Computed values

Crystal; Space group; Case; Theory; Remark; ΔEf [eV atom⁻¹]; experiment
Sr2ZrSnO6; P4/mmm; -; GGA-PBE; -; -2.66; -
ZrNi4In; F-43m; -; GGA-PBEsol; -; -0.43; -
Gd2Zn2SiO7; P-42_1m; -; PBE+U; -; -3.01; -
W2MoSe9; Cmmm; -; WC; -; 0.21; -
SrPbBiTaO6; Amm2; Amm2 order with 100% unlike pairs; SevenNet-0 (machine-learned potential); -; -2.09; -
Ni2Tl3O4; Fddd; -; PBE+U; -; -0.77; -
LiNbO3-type magnesium metatitanate; -; -; r²SCAN; -; -3.22; MgTiO3 (geikielite, rhombohedral, R-3): formation enthalpy = -1573 kJ/mol (298 K)
In5N2P2As; I-4m2; -; PET-OMAD-S (machine-learned potential); -; 0.01; -
δ-Ni2Al3; -; -; PET-OMat-S (machine-learned potential); -; -0.61; formation enthalpy = -0.5854 eV/atom (hexagonal, 298 K)
K3BiCl6; Fm-3m; -; rSCAN; doubtful: it includes the strain energy of another functional's geometry; -1.72; -
SrCr2Mn2O8; C2/m; -; PBE+U; -; -2.26; -
ScIn3O6; R3; -; LAK; doubtful: it includes the strain energy of another functional's geometry; -2.46; -
LaScTa2O8; Cm; -; r²SCAN; doubtful: it includes the strain energy of another functional's geometry; -3.41; -
Al4Te2SeS; P31m; -; LDA; doubtful: it includes the strain energy of another functional's geometry; -0.51; -
Li4AlGa3O8; P-3m1; -; MACE-MPA-0 (machine-learned potential); -; -2.08; -
ZrTaSi2; P4/mmm; -; PET-OMat-S (machine-learned potential); -; -0.38; -
Co2RuNi; Cmmm; -; revTPSS; doubtful: it includes the strain energy of another functional's geometry; 0.16; -
dinickel germanide; P6_3/mmc; -; SevenNet-0 (machine-learned potential); -; -0.29; Ni2Ge (Pnma): formation enthalpy = -110.1 kJ/mol
TiMoS2Se2; P3m1; -; LDA; -; -1.08; -
MgLi2SiO4; P-3m1; -; SevenNet-0 (machine-learned potential); -; -1.81; -
CaLa2Te4; I-42d; -; GGA-PBEsol; -; -1.62; -
PdNiGeSi; Pm; -; MACE-MPA-0 (machine-learned potential); -; -0.44; -
NaAgClI; P4/mmm; -; revPBE; -; -1.04; -
Sn3Ge3N8; Pm; -; LDA; doubtful: it includes the strain energy of another functional's geometry; -0.10; -